[SevenNet-0 (machine-learned potential)] Ce2GdMn6Si6 (space group Fmmm): aggregate shear-wave velocity VS = 2.644 km/s, θD^el = 350.2 K